Compound	Symmetry	Case	Method	Remark	Formation energy [eV]
Na6O2BrCl	Fm-3m	neutral Br-on-Cl antisite, 40-atom cell, from the pure elements	SCAN	doubtful: the cell isn't fully relaxed	0.21
ZrTiVN<sub>3</sub>	P3m1, trigonal	neutral nitrogen vacancy (next to 3 Ti and 3 V), 24-atom cell, μ<sub>i</sub> = μ<sub>i</sub>(pure element)	PBE	-	1.61
ordered SnS<sub>1.5</sub>Te<sub>0.5</sub>	P3m1, trigonal	neutral sulfur vacancy (site 1 of 3), 24-atom cell, μ<sub>i</sub> = μ<sub>i</sub>(pure element)	rev-vdW-DF2	doubtful: it includes the strain energy of another functional's geometry	1.72
hcp metallic silver	P6<sub>3</sub>/mmc, hexagonal	neutral silver interstitial, 36-atom cell, μ<sub>i</sub> = μ<sub>i</sub>(pure element)	LDA	doubtful: it includes the strain energy of another functional's geometry	3.49
Sc4In2AlN7	R3m	neutral In vacancy (site 2 of 2), 42-atom cell, from the pure elements	PBEsol	doubtful: it includes the strain energy of another functional's geometry	4.59
MnBi2Te4	-	neutral Te vacancy (next to 3 Bi) in a sheet, 28-atom cell, from the pure elements	r2SCAN	doubtful: it includes the strain energy of another functional's geometry	1.47
Si<sub>4</sub>GeC<sub>3</sub>	P-43m, cubic	neutral silicon antisite on the carbon site, 32-atom cell, μ<sub>i</sub> = μ<sub>i</sub>(pure element)	revPBE	doubtful: it includes the strain energy of another functional's geometry	1.07
ordered Hf<sub>0.25</sub>Zr<sub>0.25</sub>Ti<sub>0.5</sub>Si<sub>2</sub>	Amm2, orthorhombic	neutral silicon vacancy (site 6 of 6), 36-atom cell, μ<sub>i</sub> = μ<sub>i</sub>(pure element)	PBEsol	-	1.68
ordered Hf<sub>0.5</sub>Zr<sub>0.5</sub>S<sub>1.5</sub>Se<sub>0.5</sub>	P3m1, trigonal	neutral sulfur vacancy (site 1 of 3), 24-atom cell, μ<sub>i</sub> = μ<sub>i</sub>(pure element)	PBE	doubtful: it includes the strain energy of another functional's geometry	4.14
Ga<sub>2</sub>AlPAs<sub>2</sub>	I-4m2, tetragonal	neutral phosphorus antisite on the gallium site, 30-atom cell, μ<sub>i</sub> = μ<sub>i</sub>(pure element)	LDA	doubtful: it includes the strain energy of another functional's geometry	2.44
NbW<sub>2</sub>CN<sub>2</sub>	P3m1, trigonal	neutral tungsten vacancy (next to 3 C and 3 N), 24-atom cell, μ<sub>i</sub> = μ<sub>i</sub>(pure element)	PET-OMat-S (machine-learned potential)	-	2.78
HfPtSe<sub>2</sub>Te<sub>2</sub>	-	neutral tellurium antisite on the selenium site (next to 1 Hf and 2 Pt) in a sheet, 36-atom cell, μ<sub>i</sub> = μ<sub>i</sub>(pure element)	PBE	doubtful: it includes the strain energy of another functional's geometry	0.29
GaAlO<sub>3</sub>	R32, rhombohedral	neutral aluminum vacancy, 40-atom cell, μ<sub>i</sub> = μ<sub>i</sub>(pure element)	PBEsol	-	12.22
Zn2SSe	P3m1	neutral Zn vacancy (next to 3 S and 1 Se), under +1% of biaxial strain in the (0001) plane, 36-atom cell, from the pure elements	MS2	doubtful: it includes the strain energy of another functional's geometry	3.79
Ge<sub>5</sub>Si<sub>9</sub>	R3m, rhombohedral	neutral germanium vacancy (site 5 of 5), 42-atom host supercell, Si-rich regime	PBEsol	doubtful	2.34
bismuth oxysulphide (Bi<sub>2</sub>O<sub>2</sub>S)	I4/mmm, tetragonal	neutral sulfur vacancy, 25-atom cell, μ<sub>i</sub> = μ<sub>i</sub>(pure element)	PBEsol	-	2.71
manganese selenogallate (MnGa<sub>2</sub>Se<sub>4</sub>)	I-42m, tetragonal	neutral gallium antisite on the manganese site, 28-atom cell, μ<sub>i</sub> = μ<sub>i</sub>(pure element)	PET-OMat-S (machine-learned potential)	-	-0.06
Sc2InGaO6	R3	neutral O interstitial, 40-atom cell, from the pure elements	vdW-DF-cx	doubtful: it includes the strain energy of another functional's geometry	1.17
TiGa<sub>3</sub>N<sub>4</sub>	Pm-3m, cubic	neutral nitrogen vacancy (next to 4 Ga and 2 Ti), 32-atom cell, μ<sub>i</sub> = μ<sub>i</sub>(pure element)	PBE	-	2.01
ZrSiC<sub>2</sub>	P3m1, trigonal	neutral carbon vacancy (next to 1 Si and 3 Zr), 32-atom cell, μ<sub>i</sub> = μ<sub>i</sub>(pure element)	PBEsol	-	0.95
carborundum (SiC)	I-4m2, tetragonal	neutral lithium interstitial, Si-rich chemical potentials, 32 atoms per supercell, biaxial ε<sub>∥</sub> = +1% in (001)	PBEsol	doubtful	1.79
ordered Ge<sub>1.5</sub>Si<sub>1.5</sub>N<sub>4</sub>	R3, rhombohedral	neutral nitrogen vacancy (next to 3 Ge), 28-atom cell, μ<sub>i</sub> = μ<sub>i</sub>(pure element)	PBE	doubtful	2.30
Ti<sub>3</sub>SnS<sub>8</sub>	P-3m1, trigonal	neutral tin antisite on the sulfur site (next to 3 Ti), 36-atom cell, μ<sub>i</sub> = μ<sub>i</sub>(pure element)	PET-OMAD-S (machine-learned potential)	doubtful: it includes the strain energy of another functional's geometry	0.50
Ag<sub>6</sub>InSn	P4/mmm, tetragonal	neutral silver vacancy (next to 8 Ag and 4 In), 32-atom cell, μ<sub>i</sub> = μ<sub>i</sub>(pure element)	MACE-MPA-0 (machine-learned potential)	-	0.55
ordered InP<sub>0.5</sub>Sb<sub>0.5</sub>	P3m1, trigonal	neutral phosphorus vacancy, 36-atom cell, μ<sub>i</sub> = μ<sub>i</sub>(pure element)	PBE	-	1.70
Ca<sub>3</sub>La<sub>3</sub>Pb<sub>2</sub>	R-3m, rhombohedral	neutral lead vacancy (site 2 of 2), 32-atom cell, μ<sub>i</sub> = μ<sub>i</sub>(pure element)	PET-OMat-S (machine-learned potential)	-	2.59
BeGePAs	R3m, rhombohedral	neutral beryllium antisite on the germanium site, 28-atom cell, μ<sub>i</sub> = μ<sub>i</sub>(pure element)	LDA	doubtful: it includes the strain energy of another functional's geometry	0.25
SnGe2SeTe2	P3m1	neutral Te-on-Ge antisite (next to 6 Te), 24-atom cell, from the pure elements	LDA	-	1.34
Ba3C	P-31m	neutral H interstitial, 24-atom cell, Ba-rich	PET-MAD-S 1.6 (machine-learned potential)	-	-0.88
CaMgHf2P4	P4/mmm	neutral Ca self-interstitial (Ca_i), 32-atom host supercell, chemical potentials taken from the elemental phases	AM05	doubtful: it includes the strain energy of another functional's geometry	0.79
Mn<sub>2</sub>Co<sub>21</sub>B<sub>6</sub>	Fm-3m, cubic	neutral manganese interstitial, 29-atom cell, μ<sub>i</sub> = μ<sub>i</sub>(pure element)	LDA	doubtful: it includes the strain energy of another functional's geometry	0.73
stannite CZGeS	-	neutral copper interstitial, 32-atom cell, μ<sub>i</sub> = μ<sub>i</sub>(pure element)	PBEsol	-	1.88